r²SCAN run on ordered Sc0.25Al0.75N in Cm finished: average Sc-site bond length (4 nearest neighbors) = 2.045 Å